Relaxed structures from a DFT study of these cases:
- (cyclopentadienyl)tris(dimethylamido)hafnium adsorbed on a full inhibitor layer of CF3COOH (bound by CF3COOH + OH* → C2O2F3* + H2O; 3.4 per nm²) on amorphous SiO2 with 4.1 OH per nm²
- the reaction [C2F3O2]* + HfCp(NMe2)3 → NMe2* + [C2F3O2]Hf(C5H5)(NMe2)2 (HfCp(NMe2)3 = (cyclopentadienyl)tris(dimethylamido)hafnium) at a full inhibitor layer of CF3COOH (bound by CF3COOH + OH* → C2O2F3* + H2O; 3.4 per nm²) on amorphous SiO2 with 4.1 OH per nm²
- the reaction O-H* + HfCp(NMe2)3 → O-Hf(C5H5)(NMe2)2* + HNMe2 (HfCp(NMe2)3 = (cyclopentadienyl)tris(dimethylamido)hafnium) at a full inhibitor layer of CF3COOH (bound by CF3COOH + OH* → C2O2F3* + H2O; 3.4 per nm²) on amorphous SiO2 with 4.1 OH per nm²
- (cyclopentadienyl)tris(dimethylamido)hafnium adsorbed on a full inhibitor layer of CF3COOH (bound by CF3COOH + OH* → C2O2F3* + H2O; 3.4 per nm²), less one molecule per cell, on amorphous SiO2 with 4.1 OH per nm²
- the reaction O-H* + HfCp(NMe2)3 → O-Hf(C5H5)(NMe2)2* + HNMe2 (HfCp(NMe2)3 = (cyclopentadienyl)tris(dimethylamido)hafnium) at a full inhibitor layer of CF3COOH (bound by CF3COOH + OH* → C2O2F3* + H2O; 3.4 per nm²), less one molecule per cell, on amorphous SiO2 with 4.1 OH per nm²
- the reaction [C2F3O2]* + HfCp(NMe2)3 → NMe2* + [C2F3O2]Hf(C5H5)(NMe2)2 (HfCp(NMe2)3 = (cyclopentadienyl)tris(dimethylamido)hafnium) at a full inhibitor layer of CF3COOH (bound by CF3COOH + OH* → C2O2F3* + H2O; 3.4 per nm²), less one molecule per cell, on amorphous SiO2 with 4.1 OH per nm²

They can include metastable forms and reference structures, such as a clean host or a free molecule. Learned potentials proposed many of the starting structures, and made any amorphous part.

A slab (C8F12H8O64Si29), relaxed in r2SCAN+rVV10 with the first 34 atoms held:
121
Lattice="12.0481 0 0 -0.1842 12.0409 0 0 0 27.5" pbc="T T F"
H 6.495 8.504 6
H 1.397 2.37 6.221
H 5.891 4.253 6.189
H 11.44 11.547 6.235
O 0.269 11.591 6.618
O 0.771 2.226 6.933
O 8.161 3.645 7.092
H 10.633 4.226 7.212
Si 6.606 3.958 7.436
Si 6.571 8.685 7.449
Si 0.771 0.764 7.654
O 7.192 10.182 7.743
H 2.94 4.14 7.884
Si 9.444 3.98 8.027
O 5.941 2.668 8.148
O 7.549 7.546 8.092
O 5.076 8.57 8.086
O 2.237 0.405 8.21
O 6.488 5.182 8.481
O 9.145 0.083 8.704
O 11.695 0.874 8.784
O 9.067 5.368 8.81
O 3.884 10.753 8.875
O 9.703 2.679 8.951
Si 7.654 6.183 8.968
Si 7.948 10.878 9
Si 3.326 0.06 9.347
Si 10.2 1.178 9.301
Si 4.285 9.267 9.312
O 8.806 9.659 9.647
O 2.968 8.441 9.835
O 6.863 11.426 10.101
O 5.329 9.28 10.562
O 2.308 11.819 10.685
Si 3.005 4.294 9.335
O 2.981 5.889 9.484
O 4.471 1.164 9.656
Si 5.357 2.517 9.66
O 4.384 3.753 9.984
O 1.805 3.576 10.156
O 7.297 6.463 10.512
Si 2.843 7.028 10.589
O 6.542 2.613 10.777
O 10.346 1.107 10.904
Si 9.184 9.479 11.22
O 1.408 6.811 11.325
O 10.655 10.019 11.519
O 11.742 3.289 11.571
O 4.135 7.036 11.583
Si 1.315 3.308 11.683
O 9.002 7.966 11.736
Si 7.086 11.497 11.706
O 9.043 3.177 11.773
Si 10.463 2.375 11.918
Si 7.661 7.076 11.946
Si 4.971 8.399 11.927
Si 7.607 2.439 11.979
Si 2.004 0.282 12.14
O 7.959 0.861 12.066
O 8.14 10.345 12.109
O 1.963 1.915 12.224
O 0.31 11.812 12.312
O 6.412 7.949 12.528
O 1.735 4.576 12.636
O 5.835 11.342 12.714
Si 1.203 6.108 12.781
Si 11.428 10.614 12.809
O 4.006 9.248 12.894
O 8.009 5.912 12.998
O 2.764 11.588 13.224
O 0.245 9.358 13.343
O 10.736 1.819 13.404
O 11.743 6.063 13.421
O 7.062 2.789 13.469
O 1.937 7.178 13.771
O 10.354 11.252 13.887
Si 3.367 10.285 13.974
H 7.799 10.11 14.183
Si 1.153 8.491 14.374
Si 5.934 11.316 14.371
Si 10.257 0.713 14.453
O 5.493 5.162 14.537
Si 8.539 5.717 14.496
O 9.149 4.236 14.633
Si 7.347 1.897 14.791
O 6.203 0.789 14.919
O 8.754 1.104 14.875
Si 11.267 6.542 14.909
O 9.68 6.809 14.889
O 2.285 9.498 14.899
O 7.181 10.418 14.854
O 4.549 10.753 14.95
O 1.05 0.192 15.237
C 5.994 5.885 15.341
O 0.06 7.842 15.396
H 9.457 3.94 15.511
O 0.628 3.509 15.587
O 7.306 6.061 15.56
F 5.086 8.019 15.614
O 11.059 0.885 15.902
C 0.293 0.587 16.076
O 7.116 2.828 16.149
O 11.516 5.384 16.054
C 5.16 6.827 16.236
C 0.376 4.434 16.296
F 3.925 6.356 16.384
O 9.073 3.356 17.15
C 7.877 3.217 17.15
F 5.7 7.018 17.437
C 0.697 0.72 17.559
F 2.009 0.853 17.677
C 1.041 4.68 17.671
F 1.513 5.933 17.72
F 2.045 3.838 17.869
F 0.095 1.755 18.15
F 5.918 4.195 18.066
F 0.134 11.639 18.196
C 7.015 3.505 18.401
F 0.142 4.533 18.65
F 6.635 2.344 18.945
F 7.703 4.198 19.295

A slab (C19F12H31HfN3O64Si29), relaxed in r2SCAN+rVV10 with the first 34 atoms held:
159
Lattice="12.0481 0 0 -0.1842 12.0409 0 0 0 30" pbc="T T F"
H 6.495 8.504 6
H 1.397 2.37 6.221
H 5.891 4.253 6.189
H 11.44 11.547 6.235
O 0.269 11.591 6.618
O 0.771 2.226 6.933
O 8.161 3.645 7.092
H 10.633 4.226 7.212
Si 6.606 3.958 7.436
Si 6.571 8.685 7.449
Si 0.771 0.764 7.654
O 7.192 10.182 7.744
H 2.94 4.14 7.884
Si 9.444 3.98 8.027
O 5.941 2.668 8.148
O 7.549 7.546 8.092
O 5.076 8.57 8.086
O 2.237 0.405 8.21
O 6.488 5.182 8.481
O 9.145 0.083 8.704
O 11.695 0.874 8.784
O 9.067 5.368 8.81
O 3.884 10.753 8.875
O 9.703 2.679 8.951
Si 7.654 6.183 8.968
Si 7.948 10.878 9.001
Si 3.326 0.06 9.346
Si 10.2 1.178 9.301
Si 4.285 9.267 9.312
O 8.806 9.659 9.647
O 2.968 8.441 9.835
O 6.863 11.426 10.101
O 5.329 9.28 10.562
O 2.308 11.819 10.685
Si 2.989 4.305 9.333
O 2.959 5.896 9.497
O 4.469 1.169 9.661
Si 5.347 2.528 9.663
O 4.365 3.758 9.977
O 1.784 3.591 10.152
O 7.284 6.498 10.494
Si 2.859 7.037 10.606
O 6.495 2.663 10.821
O 10.32 1.08 10.901
Si 9.244 9.484 11.192
O 1.435 6.839 11.37
O 10.746 9.978 11.417
O 11.721 3.275 11.552
O 4.165 7.04 11.576
O 9.027 3.153 11.713
Si 1.292 3.313 11.673
O 9.044 7.976 11.713
Si 7.11 11.442 11.745
Si 10.443 2.362 11.893
Si 7.698 7.097 11.918
Si 5.003 8.4 11.935
Si 7.588 2.453 11.991
Si 1.998 0.304 12.121
O 7.849 0.871 12.093
O 8.293 10.417 12.084
O 1.964 1.933 12.215
O 0.3 11.843 12.262
O 6.465 7.98 12.513
O 1.683 4.572 12.648
Si 11.497 10.573 12.71
Si 1.176 6.108 12.799
O 8.126 5.876 12.869
O 4.011 9.215 12.918
O 6.006 11.118 12.887
O 0.363 9.335 13.195
O 2.738 11.573 13.184
O 10.729 1.77 13.365
O 11.689 6.112 13.388
O 7.207 2.839 13.545
O 5.572 5.608 13.881
O 1.903 7.121 13.857
Si 3.344 10.288 13.944
O 10.469 11.157 13.858
O 9.568 4.176 14.278
Si 8.644 5.489 14.321
Si 1.133 8.489 14.338
Si 10.321 0.613 14.378
Si 5.952 11.261 14.563
O 6.178 0.839 14.822
O 8.792 0.891 14.808
Si 7.44 1.794 14.775
C 6.023 5.244 14.922
Si 11.198 6.577 14.875
O 9.582 6.695 14.933
O 2.257 9.496 14.887
O 4.449 10.819 14.949
O 1.206 0.487 15.125
H 9.814 3.763 15.128
H 6.819 7.935 15.153
O 7.317 5.205 15.289
O -0.079 7.948 15.303
O 6.978 10.524 15.506
O 0.778 3.671 15.648
F 4.843 3.357 15.669
O 11.141 0.867 15.814
F 3.901 5.282 15.949
C 0.41 0.792 15.963
C 5.071 4.647 15.986
H 9.526 9.301 16.047
O 11.585 5.505 16.067
H 4.327 8.235 16.054
C 6.498 7.782 16.172
O 7.456 2.579 16.266
C 0.489 4.612 16.323
H 8.516 11.279 16.52
C 5.186 7.966 16.648
H 10.794 10.398 16.625
O 9.583 3.195 16.726
C 9.883 9.863 16.909
C 8.434 2.989 17.036
H 4.954 0.76 17.142
H 2.953 11.148 17.06
F 5.551 4.695 17.225
H 8.391 7.283 17.246
C 7.332 7.489 17.283
C 0.828 1.057 17.426
N 8.82 10.781 17.357
F 2.102 1.401 17.497
F 1.665 6.202 17.612
Hf 6.61 9.814 17.591
C 1.163 4.956 17.674
H 10.14 9.17 17.71
H 6.512 0.283 17.818
H 3.196 9.546 17.762
N 4.877 10.789 17.81
C 5.421 0.147 17.923
H 10.051 0.516 17.883
C 3.453 10.599 17.866
F 0.085 2.002 18.01
F 2.145 4.117 17.96
C 5.202 7.774 18.054
F 0.471 11.954 18.122
C 6.518 7.462 18.44
C 9.294 11.759 18.354
C 8.009 3.267 18.5
F 7.935 4.59 18.68
F 0.26 4.921 18.662
H 4.356 7.858 18.719
F 6.838 2.721 18.813
H 3.041 10.963 18.82
H 8.627 0.125 18.898
H 5.161 0.567 18.906
H 9.934 11.262 19.079
F 8.94 2.784 19.326
H 6.853 7.265 19.446
H 8.998 9.212 19.484
N 7.088 10.105 19.617
C 8.26 9.522 20.228
H 5.199 10.779 20.252
C 6.099 10.316 20.653
H 8.011 8.622 20.819
H 8.759 10.215 20.924
H 5.798 9.367 21.136
H 6.492 10.96 21.456

A slab (C17F12H24HfN2O64Si29), relaxed in r2SCAN+rVV10 with the first 34 atoms held:
149
Lattice="12.0481 0 0 -0.1842 12.0409 0 0 0 30" pbc="T T F"
H 6.495 8.504 6
H 1.397 2.37 6.221
H 5.891 4.253 6.189
H 11.44 11.547 6.235
O 0.269 11.591 6.618
O 0.771 2.226 6.933
O 8.161 3.645 7.092
H 10.633 4.226 7.212
Si 6.606 3.958 7.436
Si 6.571 8.685 7.449
Si 0.771 0.764 7.654
O 7.192 10.182 7.744
H 2.94 4.14 7.884
Si 9.444 3.98 8.027
O 5.941 2.668 8.148
O 7.549 7.546 8.092
O 5.076 8.57 8.086
O 2.237 0.405 8.21
O 6.488 5.182 8.481
O 9.145 0.083 8.704
O 11.695 0.874 8.784
O 9.067 5.368 8.81
O 3.884 10.753 8.875
O 9.703 2.679 8.951
Si 7.654 6.183 8.968
Si 7.948 10.878 9.001
Si 3.326 0.06 9.346
Si 10.2 1.178 9.301
Si 4.285 9.267 9.312
O 8.806 9.659 9.647
O 2.968 8.441 9.835
O 6.863 11.426 10.101
O 5.329 9.28 10.562
O 2.308 11.819 10.685
Si 2.989 4.296 9.337
O 2.956 5.889 9.499
O 4.471 1.167 9.661
Si 5.351 2.525 9.664
O 4.369 3.755 9.979
O 1.79 3.577 10.163
O 7.271 6.504 10.488
Si 2.855 7.034 10.603
O 6.507 2.651 10.816
O 10.332 1.075 10.901
Si 9.225 9.489 11.202
O 1.432 6.833 11.368
O 10.721 9.991 11.447
O 11.735 3.25 11.59
O 4.157 7.04 11.577
O 9.043 3.142 11.731
Si 1.306 3.298 11.689
O 9.038 7.976 11.709
Si 7.103 11.461 11.728
Si 10.454 2.335 11.921
Si 7.697 7.093 11.912
Si 5.002 8.394 11.933
Si 7.6 2.446 11.989
Si 2.008 0.288 12.133
O 7.888 0.867 12.08
O 8.235 10.389 12.093
O 1.982 1.918 12.232
O 0.31 11.829 12.287
O 6.456 7.96 12.521
O 1.702 4.567 12.651
Si 11.489 10.57 12.738
O 8.143 5.864 12.839
Si 1.187 6.101 12.798
O 5.927 11.22 12.818
O 4.032 9.213 12.935
O 0.365 9.331 13.211
O 2.752 11.561 13.202
O 10.727 1.73 13.391
O 11.702 6.096 13.389
O 7.18 2.817 13.535
O 5.586 5.464 13.777
O 1.913 7.119 13.852
O 10.451 11.135 13.88
Si 3.354 10.273 13.968
O 9.552 4.152 14.255
Si 8.654 5.479 14.292
Si 1.139 8.48 14.349
Si 10.293 0.584 14.417
Si 5.934 11.304 14.48
O 8.766 0.898 14.81
Si 7.435 1.811 14.791
O 6.174 0.843 14.888
C 6.023 5.222 14.86
Si 11.211 6.56 14.875
O 9.594 6.675 14.916
O 2.272 9.477 14.906
O 4.481 10.795 14.971
H 9.833 3.749 15.099
H 6.206 7.778 15.137
O 1.134 0.31 15.212
O 7.062 10.48 15.235
O 7.31 5.251 15.252
O -0.066 7.927 15.312
O 0.739 3.611 15.643
F 4.806 3.44 15.789
O 11.086 0.82 15.871
F 3.895 5.401 15.852
C 0.345 0.682 16.033
C 5.053 4.751 15.971
O 11.583 5.472 16.056
O 7.466 2.666 16.24
C 6.177 7.778 16.217
C 0.478 4.566 16.309
H 9.509 9.383 16.253
H 4.101 8.452 16.633
O 9.622 3.182 16.687
H 8.26 7.214 16.799
C 8.463 3.051 17
C 5.069 8.157 17.008
H 10.642 10.478 17.034
C 7.264 7.508 17.089
F 5.519 4.924 17.203
C 9.828 9.768 17.229
Hf 6.904 9.911 17.184
C 0.775 0.985 17.485
F 2.038 1.382 17.522
H 5.674 1.162 17.571
C 1.174 4.912 17.647
F 1.647 6.169 17.592
H 3.576 11.736 17.613
H 10.26 8.929 17.798
H 7.289 0.504 17.904
F 2.181 4.091 17.899
N 8.725 10.402 17.93
N 5.541 11.133 18.023
F 0.01 1.912 18.066
C 6.23 0.446 18.188
H 3.723 10.095 18.237
F 0.485 11.891 18.206
C 4.125 11.102 18.317
C 6.825 7.724 18.414
C 5.474 8.131 18.361
C 8.08 3.398 18.46
F 6.801 3.209 18.747
F 8.386 4.682 18.684
F 0.294 4.845 18.654
H 9.864 11.821 19.003
H 6.157 0.77 19.235
H 4.865 8.391 19.212
C 9.145 11.007 19.174
F 8.817 2.639 19.282
H 7.426 7.614 19.304
H 3.921 11.478 19.33
H 8.288 11.422 19.709
H 9.634 10.277 19.837

A slab (C8F12H8O64Si29), relaxed in r2SCAN+rVV10 with the first 34 atoms held:
121
Lattice="12.0481 0 0 -0.1842 12.0409 0 0 0 27.5" pbc="T T F"
H 6.495 8.504 6
H 1.397 2.37 6.221
H 5.891 4.253 6.189
H 11.44 11.547 6.235
O 0.269 11.591 6.618
O 0.771 2.226 6.933
O 8.161 3.645 7.092
H 10.633 4.226 7.212
Si 6.606 3.958 7.436
Si 6.571 8.685 7.449
Si 0.771 0.764 7.654
O 7.192 10.182 7.743
H 2.94 4.14 7.884
Si 9.444 3.98 8.027
O 5.941 2.668 8.148
O 7.549 7.546 8.092
O 5.076 8.57 8.086
O 2.237 0.405 8.21
O 6.488 5.182 8.481
O 9.145 0.083 8.704
O 11.695 0.874 8.784
O 9.067 5.368 8.81
O 3.884 10.753 8.875
O 9.703 2.679 8.951
Si 7.654 6.183 8.968
Si 7.948 10.878 9
Si 3.326 0.06 9.347
Si 10.2 1.178 9.301
Si 4.285 9.267 9.312
O 8.806 9.659 9.647
O 2.968 8.441 9.835
O 6.863 11.426 10.101
O 5.329 9.28 10.562
O 2.308 11.819 10.685
Si 3.007 4.304 9.335
O 2.994 5.899 9.479
O 4.467 1.168 9.659
Si 5.357 2.519 9.663
O 4.383 3.755 9.984
O 1.805 3.599 10.164
O 7.32 6.458 10.519
Si 2.842 7.028 10.596
O 6.529 2.626 10.795
O 10.35 1.103 10.899
Si 9.209 9.488 11.21
O 1.415 6.78 11.337
O 10.697 10.025 11.454
O 11.744 3.294 11.578
O 4.137 7.041 11.588
O 9.045 3.181 11.74
Si 1.317 3.328 11.69
O 9.033 7.973 11.729
Si 7.106 11.486 11.715
Si 10.461 2.378 11.904
Si 7.692 7.09 11.948
Si 4.981 8.402 11.924
Si 7.612 2.45 11.984
Si 2.022 0.299 12.138
O 7.942 0.872 12.078
O 8.185 10.364 12.086
O 1.973 1.93 12.221
O 0.334 11.831 12.371
O 6.424 7.948 12.51
O 1.742 4.575 12.665
O 5.871 11.306 12.742
Si 1.229 6.117 12.822
Si 11.434 10.601 12.769
O 4.016 9.259 12.89
O 8.042 5.931 13.012
O 2.785 11.636 13.246
O 0.266 9.356 13.292
O 10.72 1.79 13.374
O 7.125 2.833 13.493
O 11.779 6.076 13.485
O 1.972 7.239 13.743
O 10.342 11.211 13.828
Si 3.395 10.309 13.964
Si 10.268 0.662 14.412
Si 1.175 8.529 14.351
Si 5.969 11.328 14.401
O 9.332 4.218 14.538
Si 8.642 5.666 14.475
F 4.598 5.599 14.664
Si 7.403 1.901 14.8
O 6.225 0.825 14.878
O 8.791 1.075 14.895
O 9.706 6.807 14.925
O 2.283 9.562 14.882
Si 11.307 6.593 14.963
O 7.248 10.54 14.956
O 4.575 10.747 14.953
H 7.19 9.583 15.079
H 9.775 3.913 15.348
O 6.701 7.833 15.446
O 0.086 7.918 15.398
O 7.318 5.668 15.499
C 6.451 6.669 15.589
O 11.287 0.696 15.729
O 0.009 2.818 15.706
C 5.01 6.152 15.818
O 1.736 5.322 15.975
C 0.061 1.68 16.07
F 4.201 7.157 16.124
O 7.209 2.806 16.177
O 11.548 5.509 16.199
F 1.823 0.143 16.387
C 0.739 5.226 16.626
F 4.958 5.231 16.776
C 1.165 1.139 17.005
C 8.06 3.139 17.129
O 9.26 3.158 17.057
F 2.035 2.094 17.306
F 0.636 0.657 18.132
C 0.73 4.868 18.129
C 7.348 3.587 18.429
F 11.984 3.827 18.396
F 6.085 3.181 18.49
F 1.957 4.597 18.549
F 7.371 4.929 18.489
F 0.269 5.928 18.813
F 8.007 3.11 19.483

A slab (C19F12H31HfN3O64Si29), relaxed in r2SCAN+rVV10 with the first 34 atoms held:
159
Lattice="12.0481 0 0 -0.1842 12.0409 0 0 0 30" pbc="T T F"
H 6.495 8.504 6
H 1.397 2.37 6.221
H 5.891 4.253 6.189
H 11.44 11.547 6.236
O 0.269 11.591 6.618
O 0.771 2.226 6.933
O 8.161 3.645 7.092
H 10.633 4.226 7.212
Si 6.606 3.958 7.436
Si 6.571 8.685 7.449
Si 0.771 0.764 7.654
O 7.192 10.182 7.744
H 2.94 4.14 7.884
Si 9.444 3.98 8.027
O 5.941 2.668 8.148
O 7.549 7.546 8.092
O 5.076 8.57 8.086
O 2.237 0.405 8.21
O 6.488 5.182 8.481
O 9.145 0.083 8.704
O 11.695 0.874 8.784
O 9.067 5.368 8.81
O 3.884 10.753 8.875
O 9.703 2.679 8.951
Si 7.654 6.183 8.968
Si 7.948 10.878 9.001
Si 3.326 0.06 9.346
Si 10.2 1.178 9.301
Si 4.285 9.267 9.312
O 8.806 9.659 9.647
O 2.968 8.441 9.835
O 6.863 11.426 10.101
O 5.329 9.28 10.562
O 2.308 11.819 10.685
Si 3.007 4.305 9.333
O 3.009 5.901 9.465
O 4.471 1.165 9.66
Si 5.358 2.518 9.66
O 4.376 3.748 9.987
O 1.795 3.626 10.171
O 7.318 6.471 10.516
Si 2.845 7.024 10.584
O 6.546 2.64 10.769
O 10.338 1.094 10.908
Si 9.22 9.5 11.206
O 1.408 6.771 11.309
O 10.707 10.042 11.436
O 11.748 3.261 11.593
O 4.137 7.031 11.583
Si 1.317 3.325 11.693
O 9.039 7.984 11.731
Si 7.103 11.479 11.713
O 9.058 3.162 11.773
Si 7.698 7.102 11.941
Si 4.982 8.394 11.919
Si 10.469 2.341 11.953
Si 7.606 2.46 11.977
Si 2.027 0.309 12.136
O 7.895 0.876 12.101
O 8.196 10.372 12.082
O 2.012 1.942 12.211
O 0.331 11.869 12.362
O 6.423 7.942 12.523
O 1.717 4.582 12.679
O 5.866 11.236 12.725
Si 1.196 6.125 12.793
Si 11.411 10.654 12.756
O 3.999 9.233 12.883
O 8.06 5.936 12.996
O 2.794 11.62 13.226
O 0.257 9.412 13.286
O 10.742 1.8 13.437
O 7.075 2.883 13.46
O 11.749 6.075 13.475
O 1.917 7.255 13.718
O 10.3 11.242 13.791
Si 3.396 10.297 13.945
Si 1.145 8.557 14.329
Si 5.974 11.307 14.379
Si 10.292 0.667 14.514
Si 8.619 5.681 14.47
O 9.288 4.231 14.613
O 6.227 0.814 14.783
Si 7.36 1.933 14.754
O 8.781 1.204 14.894
Si 11.29 6.612 14.948
O 9.69 6.812 14.933
O 2.277 9.563 14.877
O 4.578 10.722 14.943
F 3.887 2.305 14.997
O 7.259 10.557 14.973
F 4.286 6.882 15.077
H 7.223 9.606 15.142
F 1.988 1.289 15.255
O 0.036 7.96 15.369
H 9.433 3.919 15.531
O 7.275 5.716 15.472
C 6.512 6.759 15.735
O 6.843 7.912 15.696
N 11.233 0.605 15.902
C 2.914 2.055 15.863
H 11.276 10.554 15.931
O 6.992 2.836 16.118
F 4.853 5.065 16.115
C 5.046 6.379 16.059
H 11.244 2.689 16.18
F 2.328 3.216 16.184
O 11.591 5.531 16.189
O 1.769 5.862 16.396
C 11.483 11.424 16.551
C 11.37 1.77 16.757
C 0.717 5.511 16.835
H 0.511 11.463 16.761
C 3.403 1.333 17.131
C 7.675 3.353 17.1
O 8.862 3.575 17.143
O 4.565 0.861 17.183
H 0.319 1.79 17.203
F 4.671 6.927 17.213
H 2.625 10.148 17.229
H 6.812 0.424 17.319
H 10.961 11.278 17.507
H 10.636 1.776 17.571
O 2.597 1.209 18.081
H 7.582 11.223 18.138
C 7.271 0.157 18.268
F 5.57 3.3 18.279
C 6.809 3.772 18.314
C 0.551 5.049 18.3
F 6.746 5.118 18.347
H 4.924 9.271 18.274
C 2.874 10.134 18.279
F 11.666 4.108 18.443
H 8.068 0.884 18.497
F 1.702 4.591 18.779
C 4.083 9.656 18.83
F 0.18 6.118 19.027
H 1.069 11.014 19.243
Hf 4.244 0.101 19.278
N 6.281 0.118 19.32
C 2.049 10.574 19.346
F 7.397 3.365 19.439
C 4.023 9.836 20.231
C 2.759 10.399 20.55
H 7.18 10.766 20.504
C 6.702 11.756 20.576
H 1.8 1.102 20.687
N 3.88 1.446 20.752
H 7.659 0.433 20.888
H 4.796 9.574 20.937
H 5.838 2.133 21.066
H 2.26 2.746 21.118
C 2.534 1.69 21.24
H 4.581 3.351 21.319
C 4.832 2.288 21.449
H 5.963 11.716 21.382
H 2.41 10.652 21.539
H 2.439 1.443 22.308
H 4.832 2.086 22.531

A slab (C8F9H14NO62Si29), relaxed in r2SCAN+rVV10 with the first 34 atoms held:
123
Lattice="12.0481 0 0 -0.1842 12.0409 0 0 0 30" pbc="T T F"
H 6.495 8.504 6
H 1.397 2.37 6.221
H 5.891 4.253 6.189
H 11.44 11.547 6.235
O 0.269 11.591 6.618
O 0.771 2.226 6.933
O 8.161 3.645 7.092
H 10.633 4.226 7.212
Si 6.606 3.958 7.436
Si 6.571 8.685 7.449
Si 0.771 0.764 7.654
O 7.192 10.182 7.744
H 2.94 4.14 7.884
Si 9.444 3.98 8.027
O 5.941 2.668 8.148
O 7.549 7.546 8.092
O 5.076 8.57 8.086
O 2.237 0.405 8.21
O 6.488 5.182 8.481
O 9.145 0.083 8.704
O 11.695 0.874 8.784
O 9.067 5.368 8.81
O 3.884 10.753 8.875
O 9.703 2.679 8.951
Si 7.654 6.183 8.968
Si 7.948 10.878 9.001
Si 3.326 0.06 9.346
Si 10.2 1.178 9.301
Si 4.285 9.267 9.312
O 8.806 9.659 9.647
O 2.968 8.441 9.835
O 6.863 11.426 10.101
O 5.329 9.28 10.562
O 2.308 11.819 10.685
Si 3.008 4.303 9.331
O 2.992 5.897 9.482
O 4.468 1.168 9.66
Si 5.357 2.519 9.663
O 4.381 3.755 9.984
O 1.802 3.594 10.149
O 7.314 6.458 10.52
Si 2.839 7.029 10.593
O 6.526 2.631 10.797
O 10.344 1.101 10.902
Si 9.207 9.483 11.21
O 1.409 6.791 11.331
O 10.697 10.007 11.454
O 11.734 3.297 11.552
O 4.13 7.041 11.592
O 9.044 3.179 11.744
Si 1.303 3.323 11.67
O 9.025 7.968 11.733
Si 7.106 11.482 11.714
Si 10.461 2.372 11.914
Si 7.68 7.093 11.949
Si 4.973 8.405 11.922
Si 7.612 2.449 11.985
Si 2.008 0.299 12.134
O 7.93 0.87 12.079
O 8.181 10.357 12.085
O 1.961 1.931 12.212
O 0.324 11.822 12.346
O 6.413 7.952 12.515
O 1.725 4.574 12.646
O 5.869 11.29 12.739
Si 1.217 6.115 12.807
Si 11.417 10.608 12.769
O 3.999 9.264 12.88
O 8.017 5.937 13.024
O 0.256 9.362 13.302
O 2.767 11.641 13.253
O 10.747 1.824 13.388
O 7.129 2.828 13.498
O 11.761 6.08 13.464
O 1.957 7.227 13.746
O 10.324 11.216 13.813
Si 3.388 10.313 13.957
Si 1.17 8.53 14.343
Si 5.976 11.311 14.396
Si 10.377 0.677 14.468
O 9.352 4.239 14.55
Si 8.638 5.672 14.473
Si 7.442 1.87 14.781
O 6.255 0.803 14.877
O 8.841 1.092 14.877
Si 11.295 6.595 14.941
O 9.699 6.821 14.924
O 2.281 9.557 14.883
O 4.57 10.748 14.947
H 7.201 9.554 15.038
O 7.245 10.515 14.96
H 11.904 2.771 15.422
H 9.57 3.886 15.438
O 6.785 7.822 15.448
O 0.089 7.904 15.399
O 7.348 5.65 15.553
F 4.216 6.809 15.634
N 11.488 0.744 15.727
C 6.55 6.684 15.748
O 1.676 5.028 15.767
C 0.063 1.983 16.149
H 1.152 1.862 16.208
O 7.209 2.77 16.173
O 11.556 5.497 16.175
H 11.098 10.757 16.243
C 5.194 6.313 16.398
F 5.022 5 16.514
C 0.738 5.101 16.506
C 11.587 11.662 16.605
H 0.618 11.475 16.651
O 9.212 3.334 17.048
H 11.746 2.305 17.131
C 8.017 3.17 17.12
F 5.11 6.87 17.609
H 11.234 11.852 17.626
C 0.862 4.813 18.019
F 1.82 3.92 18.248
C 7.278 3.507 18.438
F 6.069 2.964 18.503
F 7.153 4.843 18.526
F 11.773 4.378 18.559
F 1.2 5.965 18.623
F 7.998 3.086 19.476
